When a V<sub>B</sub>[0] center in rhombohedral Mo<sub>2</sub>CB (R-3m) (cell size N<sub>atoms</sub> = 28) is calculated with DFT-LDA, the density of states N(E) averaged over approximately E<sub>F</sub> ± 0.4 eV is 0.502 states/eV per atom.
When Si substituting for Ge (4-fold site) in LaIrGe3 (I4mm) (6.67% Si) is calculated with r2SCAN meta-GGA, the density of states N(E) averaged over approximately E<sub>F</sub> ± 0.4 eV is 0.286 states/eV per atom.
We ran AM05 on a B<sub>C</sub> center (site 5 of 5) in rhombohedral TaSi<sub>4</sub>C<sub>5</sub> (R3m) (doped with 20% boron) and found that its density of states N(E) averaged over approximately E<sub>F</sub> ± 0.4 eV is 0.283 states/eV per atom.
We ran rev-vdW-DF2 on cubic VPtSi (F-43m) and found that its density of states N(E) averaged over approximately E<sub>F</sub> ± 0.4 eV is 0.919 states/eV per atom, its degree of spin polarisation around E<sub>F</sub> is 77.74 % and its highest spin moment of any atom is 1.002 μ_B.
We ran GFN1-xTB (tight binding) on an O<sub>C</sub> center in tetragonal Si<sub>3</sub>C (P-4m2) (site fraction 1/8) and found that its density of states N(E) averaged over approximately E<sub>F</sub> ± 0.4 eV is 0.078 states/eV per atom.
We ran DFT-LDA on the (11-20) surface of hexagonal FeSe (P63/mmc) (3.8 Å film) and found that its density of states N(E) averaged over approximately E<sub>F</sub> ± 0.4 eV is 1.603 states/eV per atom, its degree of spin polarisation around E<sub>F</sub> is -33.21 % and its highest spin moment of any atom is 3.265 μ_B.
We ran DFT (PBE) on TaIrSi (Pnma) and found that its density of states N(E) averaged over approximately E<sub>F</sub> ± 0.4 eV is 0.330 states/eV per atom.
We ran r2SCAN+rVV10 on an In<sub>Si</sub> center (site 3 of 3) in tetragonal Si<sub>5</sub>C<sub>3</sub>Ge<sub>2</sub> (I-4m2) (doped with 20% indium) and found that its density of states N(E) averaged over approximately E<sub>F</sub> ± 0.4 eV is 0.117 states/eV per atom.
When a Mo<sub>W</sub> center (site 2 of 2) in trigonal WSiC<sub>2</sub> (P3m1) (site fraction 1/8) is calculated with rev-vdW-DF2 (remark: doubtful: the cells may differ in a second way, such as a distortion that only some of them made, so their differences needn't come from the stated change), the density of states N(E) averaged over approximately E<sub>F</sub> ± 0.4 eV is 0.363 states/eV per atom.
When a P<sub>S</sub> center (next to 3 Sn) in rhombohedral MoSn<sub>3</sub>S<sub>8</sub> (R-3m) (site fraction 1/16) is calculated with DFT (PBE) (remark: doubtful: the average over energy may be far from the value at the Fermi level itself, and can even change the other way), the density of states N(E) averaged over approximately E<sub>F</sub> ± 0.4 eV is 0.452 states/eV per atom.
When cubic Y<sub>3</sub>InP<sub>4</sub> (Pm-3m) is calculated with r2SCAN meta-GGA, the density of states N(E) averaged over approximately E<sub>F</sub> ± 0.4 eV is 0.173 states/eV per atom.
We ran DFT-LDA on triclinic Co<sub>3</sub>NiSi<sub>8</sub> (P-1) and found that its density of states N(E) averaged over approximately E<sub>F</sub> ± 0.4 eV is 0.267 states/eV per atom.
We ran DFT (PBEsol) on trigonal MgGeNSb (P3m1) and found that its density of states N(E) averaged over approximately E<sub>F</sub> ± 0.4 eV is 0.107 states/eV per atom.
We ran DFT (PBE) on monoclinic VTiSi<sub>4</sub> (C2/m) and found that its density of states N(E) averaged over approximately E<sub>F</sub> ± 0.4 eV is 0.445 states/eV per atom.
We ran r2SCAN+rVV10 on a H<sub>i</sub>[0] center in alpha-magnesium (cell size N<sub>atoms</sub> = 36) and found that its density of states N(E) averaged over approximately E<sub>F</sub> ± 0.4 eV is 0.345 states/eV per atom.
We ran SCAN on O substituting for N (site 1 of 6) in TaW5N6 (P3m1) (5.56% O) and found that its density of states N(E) averaged over approximately E<sub>F</sub> ± 0.4 eV is 0.625 states/eV per atom.
When CoCuAl2 (P4/mmm) is calculated with DFT (PBEsol), the density of states N(E) averaged over approximately E<sub>F</sub> ± 0.4 eV is 0.413 states/eV per atom, the degree of spin polarisation around E<sub>F</sub> is 0.82 % and the highest spin moment of any atom is 0.377 μ_B.
We ran TPSS on ScLiSn (F-43m) and found that its density of states N(E) averaged over approximately E<sub>F</sub> ± 0.4 eV is 0.225 states/eV per atom.
When a Si<sub>Al</sub> center (next to 8 Al and 4 Cu) in triclinic Cu<sub>2</sub>Al<sub>5</sub> (P-1) (site fraction 1/25) is calculated with DFT-LDA, the density of states N(E) averaged over approximately E<sub>F</sub> ± 0.4 eV is 0.328 states/eV per atom.
When a Pb<sub>Sn</sub> center in trigonal Si<sub>4</sub>Ge<sub>3</sub>Sn (P3m1) (site fraction 1/4) is calculated with r2SCAN meta-GGA, the density of states N(E) averaged over approximately E<sub>F</sub> ± 0.4 eV is 0.071 states/eV per atom.
When 1T-titanium diselenide is calculated with PBE+D3(BJ), the density of states N(E) averaged over approximately E<sub>F</sub> ± 0.4 eV is 0.330 states/eV per atom.
When a Bi<sub>Si</sub> center (site 4 of 4) in monoclinic Ti<sub>3</sub>IrSi<sub>4</sub> (Pm) (doped with 12.5% bismuth) is calculated with DFT (PBE), the density of states N(E) averaged over approximately E<sub>F</sub> ± 0.4 eV is 0.611 states/eV per atom.
When a V<sub>Sb</sub>[0] center in tetragonal K<sub>2</sub>AgBiSb<sub>2</sub> (P-4m2) (cell size N<sub>atoms</sub> = 24) is calculated with DFT (PBEsol) (remark: doubtful), the density of states N(E) averaged over approximately E<sub>F</sub> ± 0.4 eV is 0.257 states/eV per atom.
We ran LAK on a S<sub>C</sub> center in rhombohedral HfZrCN (R3m) (site fraction 1/7) and found that its density of states N(E) averaged over approximately E<sub>F</sub> ± 0.4 eV is 0.228 states/eV per atom.